α-cristobalite SiO2(101) with 4.9 single silanols per nm², band of the symmetric Ge-O stretch of OH bonded to Ge (one mode per cell) at the reacting site before the step Ge-O-H* + Hf(NMe2)4 → Ge-O-Hf(NMe2)3* + HNMe2 (earlier: GeCl4 binds at O-H and loses Cl as HCl, then H2O replaces the grafted group's Cl with OH, releasing HCl (three times)), 1.6 nm² cell by PBEsol (remark: not checked against measurements; less sure, as it couples to atoms that were held; rough, from few k-points) => infrared intensity (per cell, summed over both in-plane directions) 3.4 km/mol